Crystal; Case; Method; d(H–Cl) at the TS (bond formed) [Å]; d(Ti–S) at the TS (bond formed) [Å]; R(S-H) in the transition-state geometry, bond broken [Å]; R(Ti-Cl) in the transition-state geometry, bond broken [Å]; Lower bound on the imaginary mode frequency at the first-order saddle point [cm^-1]
SH/H-terminated Ge(100)-(2×1), one of each per dimer, with all SH groups on the same side of the dimer row; reaction S-H* + TiCl4 → S-TiCl3* + HCl (first ligand exchange), surface supercell of 1.28 nm²; r2SCAN+rVV10; 1.42; 2.51; 1.82; 2.69; 104